Simulation summary

- Ti-Rh compound TiRh2 (No. 65), +1% biaxial strain in the (001) plane: r2SCAN+SOC volume 14.4 Å3/atom
- AgCd2GaSe4 (silver cadmium gallium selenide) (No. 121): DFT (PBEsol) direction-averaged hole mass m_h (harmonic mean) 0.121 m_0, polycrystalline shear modulus in the Voigt-Reuss-Hill approximation 16.96 GPa, Hill-averaged Young's modulus 46.18 GPa, elastic stiffness c11 70.40 GPa, elastic stiffness c12 49.43 GPa, elastic stiffness c13 48.82 GPa
- Sc2Ti3Ir (R-3m): DFT (LDA) density of states within about 0.2 eV of the Fermi energy 2.305 states/eV per atom, spin polarization around the Fermi energy 2.07 %, largest local spin magnetic moment μ_spin 0.153 μ_B
- TiCu2Pt2 (I4/mmm): hybrid DFT (HSE06) calculated band-gap energy 0.00 eV
- Li-Sc-Cu-Al compound LiScCuAl (No. 216): mBEEF volume 15.0 Å3/atom
- Ba-Cu compound Ba2Cu (No. 164): hybrid DFT (HSE06) volume 50.5 Å3/atom
- TiVGe4 (titanium vanadium germanide) (No. 22): PET-OMAD-S (machine-learned potential) (remark: without LO-TO splitting) highest phonon wavenumber at q = 0 (without LO–TO splitting) 331 cm^-1
- CdPbSnS3 (cadmium lead tin sulfide) (No. 31): hybrid DFT (HSE06) volume 24.2 Å3/atom
- KZnP (P-6m2): PBEsol on HSE06 bands+SOC orientation-averaged electron mobility at room temperature 244.9 cm2/V·s, ab-plane electron mobility μ_e at room temperature 287.5 cm2/V·s, mobility of electrons parallel to the c axis at room temperature 159.8 cm2/V·s, Tr(μ_h)/3 at room temperature 51.84 cm2/V·s, hole mobility within the (001) plane at room temperature 75.57 cm2/V·s, μ_h,c (300 K) 4.366 cm2/V·s
- In4HgSeTe2 (No. 10): DFT (r2SCAN) heat of formation -0.34 eV atom⁻¹
- SrV2O6 (strontium vanadium oxide) (No. 12), at 2 GPa: DFT (PBEsol) calculated lowest direct bandgap 2.563 eV
- Sr-Sc-Zn-Ga compound SrScZn2Ga2 (No. 164): PET-OMat-S (machine-learned potential) (remark: without LO-TO splitting) highest phonon wavenumber at q = 0 (without LO–TO splitting) 209 cm^-1
- ordered Cd0.375Zn0.625S0.75Se0.25 (No. 156): HLE17 electron effective mass m* 0.23 m_0
- Be2Cd2ZnTe5 (beryllium cadmium zinc telluride) (No. 160): HISS+SOC calculated lowest direct bandgap 2.149 eV
- PbSnSeTe (No. 38), +2% biaxial strain in the (010) plane: DFT (r2SCAN) (remark: doubtful: the gap is so narrow that the bands may be crossed or inverted) calculated band-gap energy 0.08 eV
- YMn2Si2 (yttrium manganese silicide) (No. 69): DFT (r2SCAN) volume 15.8 Å3/atom
- Al2B3N5 (No. 119), -1% biaxial strain in the (100) plane: hybrid DFT (HSE06) calculated lowest direct bandgap 4.524 eV, energy difference ΔE with respect to the unstrained lattice 3.892 meV/atom, average in-plane stress (tensile positive) -8.162 GPa
- wurtzite AlN (P63mc): DFT (LDA) calculated band-gap energy 4.28 eV; vs measured: band gap = 6.2 eV (adamantine, 300 K)
- MgGeS2 (No. 166): DFT (PBEsol) lowest zone-center optical phonon frequency (negative if imaginary) 74.15 cm^-1
- Pb3CdSnS5 (lead cadmium tin sulfide) (No. 160), +1% uniaxial strain along [0001], other dimensions held: DFT (r2SCAN) (remark: without LO-TO splitting) highest phonon wavenumber at q = 0 (without LO–TO splitting) 244 cm^-1
- CsNa2RhCl6 (cesium sodium rhodium chloride) (No. 148), at 6 GPa: DFT (r2SCAN) volume 23.4 Å3/atom
- BaTiS3 (barium titanium sulfide) (No. 99): RPA@r2SCAN heat of formation -1.92 eV atom⁻¹
- SnV2O6 (tin vanadium oxide) (No. 15), on the lattice of SnNb2O6: PET-OMAD-S (machine-learned potential) lowest zone-center optical phonon frequency (negative if imaginary) -82.85 cm^-1
- ordered ZnSiPSb0.5As0.5 (No. 5): hybrid DFT (HSE06) calculated density 4.272 g cm⁻³, average nearest-neighbor distance 2.357 Å, a 12.26 Å, b 5.585 Å, cell parameter along the c axis 5.664 Å, β angle of the conventional unit cell 116.8 deg
- CdGa2SiO6 (No. 164): rVV10 heat of formation -1.74 eV atom⁻¹
- LiMg2AlO4 (lithium magnesium aluminum oxide) (No. 121): r2SCAN+D3(BJ)-ATM mean clamped-ion dielectric constant 2.745, polarization-averaged long-wavelength refractive index 1.657, optical birefringence (extraordinary minus ordinary) 0.014
- Cu2GaFeTe4 (copper gallium iron telluride) (No. 82): DFT (r2SCAN) volume 26.8 Å3/atom
- HfSc2Mn3Ge3 (hafnium scandium manganese germanide) (No. 38): TPSS (remark: doubtful: it includes the strain energy of another functional's geometry) ΔH_mix relative to ScMnGe (P-62m) and HfMnGe (P-62m) 4.021 meV/atom
- WSTe (P-3m1), +2.4% biaxial strain in the (0001) plane, other dimensions held: B1WC calculated band-gap energy 0.87 eV
- RbScF2Cl2 (No. 123): DFT (r2SCAN) volume 23.2 Å3/atom
- Ga-Cu compound GaCu3 (No. 221): hybrid DFT (HSE06) (remark: without LO-TO splitting) highest phonon wavenumber at q = 0 (without LO–TO splitting) 218 cm^-1
- InGaTe3 (indium gallium telluride) (No. 36): Hartree-Fock calculated lowest direct bandgap 6.199 eV